r²SCAN+rVV10 predicts that a 6-atom Nb cluster on a free monolayer of MoS2, with one top S in 16 missing (lowest heaped or upright form) has a shortest Nb-Nb distance within the cluster of 2.30 Å, a shortest distance to a surface S atom of 2.38 Å, a net Bader charge on the cluster of 2.41 e, a net Hirshfeld spin moment on the cluster of 0.0 μB and an adhesion energy against the free cluster frozen in this shape (positive if bound) of 9.32 eV.